Computed values

According to HISS, Hf substituting for Ti in Ti2InS (R-3m) (1 in 14) has a D(E) averaged from about 0.4 eV below to about 0.4 eV above E_F of 0.551 states/eV per atom. At the PBEsol+SOC level, Cu substituting for Rh in SmRh2 (Fd-3m) (25% Cu) shows a D(E) averaged from about 0.4 eV below to about 0.4 eV above E_F of 2.689 states/eV per atom, a total magnetic moment per cell of 10.65 μ_B, a largest on-site spin moment of 5.342 μ_B and a maximum absolute site-resolved orbital moment m_orb of 2.004 μ_B. According to r2SCAN+rVV10, Co substituting for Cu (next to 8 Al and 4 Pt) in Pt3Cu2Al3 (P4mm) (1 in 8) has a D(E) averaged from about 0.4 eV below to about 0.4 eV above E_F of 0.361 states/eV per atom. According to DFT-r2SCAN, a neutral Hf-site vacancy in CuHfInPt (F-43m) (32-atom host supercell) has a D(E) averaged from about 0.4 eV below to about 0.4 eV above E_F of 0.395 states/eV per atom. At the DFT-r2SCAN level, a neutral Hf-site vacancy in HfN (P63/mmc) (36-atom host supercell) shows a D(E) averaged from about 0.4 eV below to about 0.4 eV above E_F of 0.231 states/eV per atom. At the HSE12s level, ordered Ta0.75Nb0.25P (Pmm2) shows a D(E) averaged from about 0.4 eV below to about 0.4 eV above E_F of 0.124 states/eV per atom. According to rMGGAC, CN4Nb3Ta2 (P-6m2) has a D(E) averaged from about 0.4 eV below to about 0.4 eV above E_F of 0.301 states/eV per atom. At the v2-sregTM level, CaNbO7Si2 (C2) shows a D(E) averaged from about 0.4 eV below to about 0.4 eV above E_F of 0.512 states/eV per atom. At the r2SCAN+D3(BJ)-ATM level, O substituting for F (site 4 of 6) in Ta2AgF12 (P-1) (1 in 24) shows a D(E) averaged from about 0.4 eV below to about 0.4 eV above E_F of 0.117 states/eV per atom. According to DFT-r2SCAN, a neutral O interstitial in NiPt4 (I4/m) (30-atom host supercell) has a D(E) averaged from about 0.4 eV below to about 0.4 eV above E_F of 1.076 states/eV per atom, a near-E_F spin polarization of -24.69 %, a total magnetic moment per cell of 13.56 μ_B and a largest on-site spin moment of 1.147 μ_B. At the r2SCAN+D3(BJ) level, a neutral S vacancy (site 4 of 7) in Hf3TaS7Se (P3m1) (36-atom cell) shows a D(E) averaged from about 0.4 eV below to about 0.4 eV above E_F of 0.202 states/eV per atom. At the DFT-HSE06 level, a neutral Al-on-Ge antisite in Ta6AlGe (Pm-3) (32-atom cell) shows a D(E) averaged from about 0.4 eV below to about 0.4 eV above E_F of 0.913 states/eV per atom. According to DFT (LDA), MoN2Zr (Pnma) has a D(E) averaged from about 0.4 eV below to about 0.4 eV above E_F of 0.316 states/eV per atom. According to DFT-PBEsol, a Zn dopant on an Al site (next to 6 Al, 6 Fe and 2 Mn) in Al6Fe5Mn (Cmmm) (1 in every 18 substituted) has a D(E) averaged from about 0.4 eV below to about 0.4 eV above E_F of 1.042 states/eV per atom, a near-E_F spin polarization of -50.70 %, a total magnetic moment per cell of 15.82 μ_B and a largest on-site spin moment of 2.397 μ_B. At the HISS level, a Bi dopant on a Sb site in CaCu2O4Sb2Se2 (C2/m) (1 in every 8 substituted) shows a D(E) averaged from about 0.4 eV below to about 0.4 eV above E_F of 0.245 states/eV per atom. At the DFT (LDA) level, a Si dopant on a Ru site in orthorhombic B2Ru (1 in every 8 substituted) shows a D(E) averaged from about 0.4 eV below to about 0.4 eV above E_F of 0.266 states/eV per atom. At the DFT-PBEsol level, TiMnCrO6 (P312) (remark: not the ground state) shows a D(E) averaged from about 0.4 eV below to about 0.4 eV above E_F of 0.360 states/eV per atom, a near-E_F spin polarization of 84.87 %, a largest on-site spin moment of 2.633 μ_B and a mixing enthalpy with respect to P-31m TiMn2O6 and P-31m TiCr2O6 of 15.73 meV/atom. According to r2SCAN+SOC, Ta substituting for W in Sc2W2C3 (P-1) (1 in 10) has a D(E) averaged from about 0.4 eV below to about 0.4 eV above E_F of 0.312 states/eV per atom. According to DFT-r2SCAN, a neutral Ag-on-Ga antisite defect (4-fold site) in AgAu4Ga3Sr2 (C222) (30-atom host supercell) has a D(E) averaged from about 0.4 eV below to about 0.4 eV above E_F of 0.381 states/eV per atom. According to AM05, YbPdCu4 (F-43m) has a D(E) averaged from about 0.4 eV below to about 0.4 eV above E_F of 0.291 states/eV per atom. At the DFT-PBEsol level, a Pd dopant on a Mn site in Cu2Sb-type AlGeMn (P4/nmm) (1 in every 8 substituted) shows a D(E) averaged from about 0.4 eV below to about 0.4 eV above E_F of 0.561 states/eV per atom, a near-E_F spin polarization of -34.60 %, a total magnetic moment per cell of 10.91 μ_B and a largest on-site spin moment of 1.700 μ_B. At the HSEsol level, a Mn dopant on a Ta site in D022 Al3Ta (Mn doping level: 20%) shows a D(E) averaged from about 0.4 eV below to about 0.4 eV above E_F of 0.144 states/eV per atom, a near-E_F spin polarization of -23.87 %, a total magnetic moment per cell of 2.647 μ_B and a largest on-site spin moment of 3.527 μ_B. At the MS-PBEl level, a Li dopant on an Al site in B8 AlP (1 in every 18 substituted) shows a D(E) averaged from about 0.4 eV below to about 0.4 eV above E_F of 0.283 states/eV per atom. At the DFT-PBEsol level, a neutral Ga-on-Cu antisite defect (next to 3 Ca, 3 Cu and 4 Ga) in Ca3Cu8Ga3 (P-1) (28-atom host supercell) shows a D(E) averaged from about 0.4 eV below to about 0.4 eV above E_F of 0.411 states/eV per atom.